Formula  Method  Remark  Eth (thermochemical, 0 K) [eV]
the gas-phase dissociative electron attachment e⁻ + ZnEt(nPr) → Zn(nPr)⁻ + C2H5  PBE0-D3(BJ)//ωB97X-D3(BJ)  not checked against measurements  1.91
the gas-phase dissociative electron attachment e⁻ + Pt(O2CH) → Pt⁻ + O2CH  ωB97M-V//ωB97X-D3(BJ)  not checked against measurements  1.38
gas-phase dissociative electron attachment e⁻ + Ta(NtBu)(NEtMe) → Ta(NtBu) + NEtMe⁻  PBE0-D3(BJ)//ωB97X-D3(BJ)  not checked against measurements  3.19
gas-phase ion-pair formation e⁻ + InMe(iPr) → In(iPr)⁺ + CH3⁻ + e⁻  ωB97M-V//ωB97X-D3(BJ)  not checked against measurements  7.76
gas-phase dissociative ionization e⁻ + GeCl(NMe2) → GeCl + NMe2⁺ + 2 e⁻  CCSD(T)//ωB97X-D3(BJ)  not checked against measurements; a ground state's spin is unsure; the ion is taken intact, though it has a lower isomer  12.36
the gas-phase dissociative ionization e⁻ + Mo(allyl)2 → Mo(allyl)⁺ + allyl + 2 e⁻  B2GP-PLYP-D3(BJ)//ωB97X-D3(BJ)  not checked against measurements; a ground state's spin is unsure  9.42
gas-phase dissociative ionization e⁻ + YCl3(OMe2) → YCl3⁺ + Me2O + 2 e⁻  B2GP-PLYP-D3(BJ)//ωB97X-D3(BJ)  not checked against measurements  12.12
dissociative electron ionisation of an isolated SiFCl2Br molecule into SiCl2Br⁺, atomic fluorine and 2 outgoing electrons  CCSD(T)//ωB97X-D3(BJ)  not checked against measurements  14.34